DFT results

formula  case  method  remark  unrelaxed trap level (-1 → 0, initial-state geometry) above the valence band top of amorphous HfO<sub>2</sub> [eV]  lattice relaxation energy following the vertical -1 → 0 transition [eV]  ΔQ (0/-1) [amu^½ Å]
interstitial H near the interface of amorphous HfO2 on amorphous Al2O3  0.8 Å into the amorphous Al2O3 from interface 2, bonded to 1 O at charge +1, bonded to 2 Hf at charge -1  HSE06  one site in one model; a metastable level; the H stays a proton, with its electrons on the stack's own atoms; not converged with the cell's size; a charge may be bound only by the small cell; this method missed its lab check; includes rebonding  -0.04  1.82  7.4